Computed values

[DFT-r2SCAN] Hf6C2ON3 (C2/m, no. 12): reflectance at 450 nm = 54 %, reflectance at 550 nm = 75 %, reflectance at 633 nm = 79 %, reflectance at 650 nm = 80 %
[DFT-r2SCAN] SnAu5Sc6 (Immm, no. 71): reflectance at 450 nm = 38 %, reflectance at 550 nm = 37 %, reflectance at 633 nm = 42 %, reflectance at 650 nm = 43 %
[DFT-r2SCAN] Ga2Pt5Pd (Pbam, no. 55): reflectance at 450 nm = 64 %, reflectance at 550 nm = 64 %, reflectance at 633 nm = 62 %, reflectance at 650 nm = 61 %
[DFT-r2SCAN] PtY6As2Se3 (C2/m, no. 12): reflectance at 450 nm = 26 %, reflectance at 550 nm = 22 %, reflectance at 633 nm = 24 %, reflectance at 650 nm = 25 %
[DFT-r2SCAN] La3Ag2Ga7 (R-3m): reflectance at 450 nm = 62 %, reflectance at 550 nm = 63 %, reflectance at 633 nm = 62 %, reflectance at 650 nm = 63 %
[DFT-r2SCAN] Zn4Au (I4/m, no. 87): reflectance at 450 nm = 78 %, reflectance at 550 nm = 80 %, reflectance at 633 nm = 81 %, reflectance at 650 nm = 81 %
[DFT-r2SCAN] InMn2C (P6_3/mmc, no. 194): reflectance at 450 nm = 49 %, reflectance at 550 nm = 51 %, reflectance at 633 nm = 53 %, reflectance at 650 nm = 52 %
[DFT-r2SCAN] Zn3Rh4Si (R-3m, no. 166): reflectance at 450 nm = 50 %, reflectance at 550 nm = 50 %, reflectance at 633 nm = 50 %, reflectance at 650 nm = 50 %
[DFT-r2SCAN] Zn2Ag4Ba (I4/mmm, no. 139): reflectance at 450 nm = 63 %, reflectance at 550 nm = 70 %, reflectance at 633 nm = 65 %, reflectance at 650 nm = 65 %
[DFT-r2SCAN] V3C (Pmmn, no. 59): reflectance at 450 nm = 55 %, reflectance at 550 nm = 58 %, reflectance at 633 nm = 57 %, reflectance at 650 nm = 58 %
[DFT-r2SCAN] Pd3Sr2AsP2 (Immm, no. 71): reflectance at 450 nm = 37 %, reflectance at 550 nm = 35 %, reflectance at 633 nm = 41 %, reflectance at 650 nm = 41 %
[DFT-r2SCAN] AuY6Se3S2 (C2/m, no. 12): reflectance at 450 nm = 28 %, reflectance at 550 nm = 44 %, reflectance at 633 nm = 54 %, reflectance at 650 nm = 54 %
[DFT-r2SCAN] Pd6TiY (P4/mmm, no. 123): reflectance at 450 nm = 54 %, reflectance at 550 nm = 57 %, reflectance at 633 nm = 65 %, reflectance at 650 nm = 64 %
[DFT-r2SCAN] In2AsSe (P4/mmm, no. 123): reflectance at 450 nm = 52 %, reflectance at 550 nm = 41 %, reflectance at 633 nm = 40 %, reflectance at 650 nm = 40 %
[DFT-r2SCAN] ordered Hf1.5Zr0.5Al (Fmm2, no. 42): reflectance at 450 nm = 51 %, reflectance at 550 nm = 51 %, reflectance at 633 nm = 46 %, reflectance at 650 nm = 46 %
[DFT-r2SCAN] RuTa2Zr2 (I4/mmm, no. 139): reflectance at 450 nm = 52 %, reflectance at 550 nm = 57 %, reflectance at 633 nm = 56 %, reflectance at 650 nm = 57 %
[DFT-r2SCAN] Fe3CaGe2 (P6_3/mmc, no. 194): reflectance at 450 nm = 43 %, reflectance at 550 nm = 50 %, reflectance at 633 nm = 55 %, reflectance at 650 nm = 54 %
[DFT-r2SCAN] AuCu2Ni (I-4m2, no. 119): reflectance at 450 nm = 57 %, reflectance at 550 nm = 62 %, reflectance at 633 nm = 62 %, reflectance at 650 nm = 63 %
[DFT-r2SCAN] SnAg4Ca5 (P4/mmm, no. 123): reflectance at 450 nm = 49 %, reflectance at 550 nm = 56 %, reflectance at 633 nm = 68 %, reflectance at 650 nm = 69 %
[r²SCAN+rVV10] Sn3ZnSb4 (R3m, no. 160): reflectance at 450 nm = 43 %, reflectance at 550 nm = 42 %, reflectance at 633 nm = 38 %, reflectance at 650 nm = 38 %
[DFT-r2SCAN] Sn4Cu3PtLa2 (P-4m2, no. 115): reflectance at 450 nm = 47 %, reflectance at 550 nm = 54 %, reflectance at 633 nm = 55 %, reflectance at 650 nm = 54 %
[DFT-r2SCAN] Al3AuNb12 (Pmmm, no. 47): reflectance at 450 nm = 57 %, reflectance at 550 nm = 61 %, reflectance at 633 nm = 65 %, reflectance at 650 nm = 65 %
[DFT-r2SCAN] MgAg3ZnAl (Cmcm): reflectance at 450 nm = 67 %, reflectance at 550 nm = 70 %, reflectance at 633 nm = 72 %, reflectance at 650 nm = 73 %
[DFT-r2SCAN] In3Pd2La (P6/mmm, no. 191): reflectance at 450 nm = 43 %, reflectance at 550 nm = 44 %, reflectance at 633 nm = 61 %, reflectance at 650 nm = 62 %
[DFT-r2SCAN] CaHfAsP (R3m): reflectance at 450 nm = 29 %, reflectance at 550 nm = 47 %, reflectance at 633 nm = 46 %, reflectance at 650 nm = 46 %
[DFT-r2SCAN] PdNb2Ta (P4mm, no. 99): reflectance at 450 nm = 60 %, reflectance at 550 nm = 64 %, reflectance at 633 nm = 66 %, reflectance at 650 nm = 66 %
[DFT-r2SCAN] ZnRuMo (I4mm, no. 107): reflectance at 450 nm = 58 %, reflectance at 550 nm = 52 %, reflectance at 633 nm = 54 %, reflectance at 650 nm = 55 %
[DFT-r2SCAN] InCuCoSc (F-43m, no. 216): reflectance at 450 nm = 43 %, reflectance at 550 nm = 42 %, reflectance at 633 nm = 49 %, reflectance at 650 nm = 49 %
[DFT-r2SCAN] CaRhGe (P4/nmm): reflectance at 450 nm = 38 %, reflectance at 550 nm = 50 %, reflectance at 633 nm = 48 %, reflectance at 650 nm = 48 %
[DFT-r2SCAN] ZnAuCu2 (Pmm2, no. 25): reflectance at 450 nm = 50 %, reflectance at 550 nm = 71 %, reflectance at 633 nm = 88 %, reflectance at 650 nm = 89 %
[DFT-r2SCAN] SnPdLaGe (Cmcm, no. 63): reflectance at 450 nm = 47 %, reflectance at 550 nm = 49 %, reflectance at 633 nm = 47 %, reflectance at 650 nm = 48 %
[r²SCAN+rVV10] PtCa6P2 (P-62m, no. 189): reflectance at 450 nm = 27 %, reflectance at 550 nm = 30 %, reflectance at 633 nm = 36 %, reflectance at 650 nm = 37 %